First-principles data

We ran PBEsol on Hf₂PdSi₂ in C2/m (remark: without LO-TO splitting) and found that its highest zone-center phonon frequency is 465 cm-1.
When Mn₃Rh₄V in Im3̄m is calculated with PET-OMat-S (machine-learned potential) (remark: without LO-TO splitting), the highest zone-center phonon frequency is 250 cm-1.
We ran r2SCAN on Ca₄MgSr in P4/mmm (remark: without LO-TO splitting) and found that its highest zone-center phonon frequency is 195 cm-1.
We ran AM05 on indium(I) bromide in Cmcm (remark: without LO-TO splitting) and found that its highest zone-center phonon frequency is 92 cm-1.
When Ta₇Zn₆ in R3̄m is calculated with PET-OMAD-S (machine-learned potential) (remark: without LO-TO splitting), the highest zone-center phonon frequency is 303 cm-1.
We ran HSE06 on VPd6In in P4/mmm (remark: without LO-TO splitting) and found that its highest zone-center phonon frequency is 218 cm-1.
When Y3Tl in Pm-3m (-0.75% biaxial strain in the (111) plane) is calculated with PBEsol (remark: without LO-TO splitting), the highest zone-center phonon frequency is 177 cm-1.
When Cd2InSbO6 in R3 is calculated with MACE-MPA-0 (machine-learned potential) (remark: without LO-TO splitting), the highest zone-center phonon frequency is 661 cm-1.
When Au₃NbS₂Se₂ in Cmm2 is calculated with r2SCAN (remark: without LO-TO splitting), the highest zone-center phonon frequency is 370 cm-1.
When Hg₂MgN₄W in I4̄2m is calculated with PET-MAD-S 1.6 (machine-learned potential) (remark: without LO-TO splitting), the highest zone-center phonon frequency is 848 cm-1.
We ran PET-OMat-S (machine-learned potential) on Hg₅Te₇Zn₂ in R3̄m (remark: without LO-TO splitting) and found that its highest zone-center phonon frequency is 110 cm-1.
When AsRhTh in F4̄3m is calculated with PBEsol (remark: without LO-TO splitting), the highest zone-center phonon frequency is 164 cm-1.
We ran MACE-MPA-0 (machine-learned potential) on CsAgRuCl6 in P312 (remark: without LO-TO splitting) and found that its highest zone-center phonon frequency is 304 cm-1.
We ran EAM (force field) on Co₉Ta₂W in R3m (remark: without LO-TO splitting) and found that its highest zone-center phonon frequency is 295 cm-1.
We ran PET-OMat-S (machine-learned potential) on AlCoErGa in Cmc2₁ (remark: without LO-TO splitting) and found that its highest zone-center phonon frequency is 302 cm-1.
We ran r2SCAN on C₂MoSi in P4̄m2 (remark: without LO-TO splitting) and found that its highest zone-center phonon frequency is 708 cm-1.
We ran CHGNet 0.3.0 (machine-learned potential) on CoIn2PbO6 in R3 (remark: without LO-TO splitting) and found that its highest zone-center phonon frequency is 457 cm-1.
When NiTa₃ in Pm3̄n is calculated with PBEsol (remark: without LO-TO splitting), the highest zone-center phonon frequency is 273 cm-1.
We ran PBEsol on HgLa₂Rh₃ in R3̄m (remark: without LO-TO splitting) and found that its highest zone-center phonon frequency is 241 cm-1.
When Mg2Pd2Ga in Immm is calculated with PET-OMat-S (machine-learned potential) (remark: without LO-TO splitting), the highest zone-center phonon frequency is 273 cm-1.
We ran PET-OMat-S (machine-learned potential) on Al₄CoIr₂Ni in P4mm (remark: without LO-TO splitting) and found that its highest zone-center phonon frequency is 430 cm-1.
We ran PET-OMAD-S (machine-learned potential) on Zr2N2Te in Immm (remark: without LO-TO splitting) and found that its highest zone-center phonon frequency is 612 cm-1.
We ran SevenNet-0 (machine-learned potential) on Li3AgF6 in R3 (remark: without LO-TO splitting) and found that its highest zone-center phonon frequency is 386 cm-1.
When AgCo₂Cu₄Ti in Pmm2 is calculated with EAM (force field) (remark: without LO-TO splitting), the highest zone-center phonon frequency is 291 cm-1.
When C₂MoN₂Nb₃ in P3m1 is calculated with PET-OMat-S (machine-learned potential) (remark: without LO-TO splitting), the highest zone-center phonon frequency is 706 cm-1.
When GeLaRuSi in P2₁/m is calculated with MACE-MPA-0 (machine-learned potential) (remark: without LO-TO splitting), the highest zone-center phonon frequency is 397 cm-1.
When AlMo₅ in Cmmm is calculated with HSE06 (remark: without LO-TO splitting), the highest zone-center phonon frequency is 326 cm-1.
When C4H10O in P1 (at 3 GPa) is calculated with r²SCAN+D3(BJ) (remark: without LO-TO splitting), the highest zone-center phonon frequency is 3345 cm-1.
When C₁₈H₈N₄O₂ in C2/m is calculated with HSE06+D3(BJ) (remark: without LO-TO splitting), the highest zone-center phonon frequency is 3217 cm-1.
When AlO₆Y₃ in R3 (at 6 GPa) is calculated with PBEsol (remark: without LO-TO splitting), the highest zone-center phonon frequency is 681 cm-1.
When AgBaO₄Sb in P4̄2c is calculated with SevenNet-0+D3(BJ) (machine-learned potential) (remark: without LO-TO splitting), the highest zone-center phonon frequency is 709 cm-1.
We ran MACE-MPA-0 (machine-learned potential) on Al₃NO₇ in R3m (remark: without LO-TO splitting) and found that its highest zone-center phonon frequency is 1356 cm-1.